| Crystal | Space group | System | Functional | Remark | On-site force constant of Cu (softest direction) [eV/Å²] | On-site force constant of Cu (intermediate direction) [eV/Å²] | On-site force constant of Cu (stiffest direction) [eV/Å²] |
|---|---|---|---|---|---|---|---|
| β-Ga2O3 | - | interstitial Cu, in the q = +1 charge state | DFT (PBEsol) | - | 2.0 | 6.0 | 36.0 |
| bixbyite In2O3 | Ia-3 | interstitial Cu, charge +1 | DFT (r2SCAN) | rough, as an atom is too loosely held to be harmonic | 4.1 | 4.1 | 6.2 |